We ran r2SCAN + Landauer transport on Cl impurity at the bcc Mo Σ9 (114)[1-10] symmetric tilt GB (interstitial, 4.75 solute atoms per nm²) (remark: this method missed its lab check on pure metals' clean boundaries; the solute changed the boundary's structure) and found that its RA_doped − RA_clean is 0.251 fΩ m², its areal resistance is 1.14 fΩ m², its mean electron reflectivity is 58.4 % and its area-normalised Landauer conductance, G/A is 0.5115 ×10¹⁵ S/m². When N at the Σ5 (210)[001] symmetric tilt grain boundary in fcc Cu (interstitial, 3.5 solute atoms per nm²) is calculated with LAK + Landauer transport (remark: the same calculation in r2SCAN missed its lab check on pure metals' clean boundaries; the solute changed the boundary's structure), the RA_doped − RA_clean is 0.562 fΩ m², the areal resistance is 0.708 fΩ m², the mean electron reflectivity is 45.0 % and the area-normalised Landauer conductance, G/A is 0.6351 ×10¹⁵ S/m². When Cu at the (10-12)[1-210] symmetric tilt grain boundary in hcp Ru (substituting for Ru, 1.46 solute atoms per nm²) is calculated with LAK + Landauer transport (remark: the same calculation in r2SCAN missed its lab check on pure metals' clean boundaries; may not be converged), the RA_doped − RA_clean is -0.011 fΩ m², the areal resistance is 0.539 fΩ m², the mean electron reflectivity is 48.5 % and the area-normalised Landauer conductance, G/A is 0.9002 ×10¹⁵ S/m².